Formula  Symmetry  System  Method  Remark  Result  experimental value
orthorhombic La$_{2}$OS$_{2}$  Pnma, no. 62  (010) slab, 6.1 Å thick film  DFT-PBE  -  surface energy 0.77 J/m²  -
CuPt-ordered InAlP$_{2}$  R3m, no. 160  (11$\bar{2}$0) slab, 8.1 Å thick film  LAK  -  ionization potential 5.92 eV  -
monoclinic Na-Li-Zn-Ga compound NaLi$_{5}$ZnGa$_{2}$  Cm, no. 8  -  PET-OMat-S (machine-learned potential)  doubtful  shear modulus (Hill average) 8.44 GPa; Young's modulus (Hill average) 22.54 GPa; highest zone-centre vibration of the computed cell 345.0 cm⁻¹; energy of mixing from Na6ZnGa2 and Li6ZnGa2 in the C2/m structure 9.821 meV/atom; Poisson's ratio (Hill average) 0.336; longitudinal speed of sound in a polycrystal 3.679 km/s  -
monoclinic BiSbTe$_{3}$  P2/m, no. 10  2D form, thickness of 2 layers  PBE+D3(BJ)  -  mean distance to the nearest neighbour 3.044 Å; height between the outermost atoms 17.61 Å; mean spacing of the layers 10.10 Å  -
trigonal In$_{2}$AlAsSb$_{2}$  P3m1, no. 156  -  DFT-PBE  -  volume 32.0 Å³ per atom  -
monoclinic Cu$_{2}$SnS$_{3}$ (copper tin sulfide)  Cc, no. 9  (010) slab, 11.4 Å thick film  SCAN  doubtful: it includes the strain energy of another functional's geometry  surface energy 0.52 J/m²  -
orthorhombic PtSi  Pnma  (010) surface, 5.4 Å film  DFT-PBEsol  -  calculated band gap 0.00 eV  bulk PtSi (B31, Pnma): band gap 0 eV (a metal, no gap)
monoclinic W-Mo compound W$_{2}$Mo  C2/m, no. 12  (100) slab, 9.5 Å thick film  DFT-PBE  -  surface energy 3.62 J/m²  -
Rb2TeSe4  C2/m  -  DFT-PBEsol  doubtful  mean electronic relative permittivity 9.182; long-wavelength refractive index (mean over directions) 3.030  -
monoclinic Ta$_{2}$NbTe$_{6}$ (tantalum niobium telluride)  C2/m, no. 12  (010) slab, 3.6 Å thick film  DFT-r2SCAN  -  work function 4.93 eV  -
hexagonal WMoSe$_{4}$ (tungsten molybdenum selenide)  P$\bar{6}$m2, no. 187  neutral antisite Se on the W sublattice (Se$_\text{W}$), pure-element reservoirs, 24-atom supercell  PET-OMat-S+D3(BJ) (machine-learned potential)  -  defect formation energy 4.22 eV  -
MgZnSi2N4  P21  C substituting for N (site 4 of 4), 12.5% C  DFT-PBEsol  -  net spin moment of the cell 1 μB; largest spin moment on one atom 0.209 μB  -
SnGeSeTe  R3m  (010) surface, 4.2 Å film  PW91  doubtful: it includes the strain energy of another functional's geometry  surface energy 0.16 J/m²  -
triclinic CdHgZnTe$_{3}$ (cadmium mercury zinc telluride)  P1, no. 1  -  PET-MAD-S 1.6 (machine-learned potential)  -  bulk modulus 41 GPa  -
tetragonal V$_{3}$B$_{2}$ (vanadium boride)  P4/mbm, no. 127  (100) slab, 11.5 Å thick film  DFT-r2SCAN  -  work function 4.09 eV  -
cubic BaSrZrGeO$_{6}$  F$\bar{4}$3m, no. 216  K-on-Ba substitution (K$_\text{Ba}$), 1 of 4 replaced  DFT (LDA)  doubtful: it includes the strain energy of another functional's geometry  substitution energy 4.25 eV  -
monoclinic YNbSe$_{4}$ (yttrium niobium selenide)  P2/m, no. 10  Mo-on-Nb substitution (Mo$_\text{Nb}$), 1 of 4 replaced  PET-MAD-S 1.6 (machine-learned potential)  doubtful: it includes the strain energy of another functional's geometry  substitution energy 2.15 eV  -
WVSe$_{3}$S  -  2D form  DFT-PBEsol  -  density of states within about 0.4 eV of the Fermi level 0.492 states/eV per atom; energy of mixing from WVS4 and WVSe4 as such sheets -2.758 meV/atom  -
AlVC2  P63mc  -  MACE-MPA-0 (machine-learned potential)  -  bulk modulus 180 GPa  -
tetragonal HfTiN$_{2}$ (hafnium titanium nitride)  P4/mmm, no. 123  (110) slab, 4.3 Å thick film  DFT-r2SCAN  doubtful: it includes the strain energy of another functional's geometry  surface energy 1.50 J/m²  -
hexagonal Zn$_{2}$SSe  P6$_{3}$mc, no. 186  (10$\bar{1}$0) slab, 3.4 Å thick film  DFT-PBEsol  -  calculated band gap 2.23 eV  -
tetragonal YOCl  P4/nmm  (100) surface, 5.9 Å film  DFT-PBE  -  calculated smallest direct gap 3.479 eV  -
orthorhombic In$_{2}$AlP$_{2}$Sb  Imm2, no. 44  (100) slab, 10.5 Å thick film  DFT-PBE  -  calculated smallest direct gap 0.895 eV  -
Hf$_{2}$SnS$_{3}$Se$_{3}$  -  2D form  HSE06@PBE  -  calculated widest gap near the Fermi level 1.265 eV; calculated gap between filled and empty levels 1.265 eV  -